Computed values

Crystal	System	Theory	Remark	Base-10 logarithm of the equilibrium fractional coverage of the intact adsorbate at 250 °C, without reactions
amorphous Si₃N₄ film surface with NH₂ and NH site densities of 4.3 and 4.3 nm⁻², respectively	bis(diethylamino)silane adsorbed, 2.33 nm² cell, gas at 10 Pa	transition-state theory on r2SCAN+rVV10	not checked against measurements; one patch of a glass that a learned potential made; the slab has a lower form	-6.9
O-Ru(CO)₃(tmm·H)* on amorphous Ta₂O₅ (4.7 OH nm⁻²) formed by chemisorption of Ru(tmm)(CO)₃ at a surface O-H site	H2 adsorbed, 1.27 nm² cell, gas at 10 Pa	transition-state theory on rev-vdW-DF2//r2SCAN+rVV10	not checked against measurements; one patch of a glass that a learned potential made; the slab has a lower form	-5.7